compound & symmetry & case & theory & remark & trap level E_t − E_v (+/0) [eV] \\
\hline
alpha-quartz GeO2 & P3121 & Hf on Ge's site next to a vacancy of Ge & PBE0 & the host may rearrange around Hf_Ge–v_Ge(+1) & 0.79 \\